We ran r2SCAN+U on MnP4O11 [P-1] and found that its Curie Weiss temperature is -1.1 K. When CaMn2Sb2 [P-3m1, No. 164] is calculated with r²SCAN, the Curie Weiss temperature is -1320 K.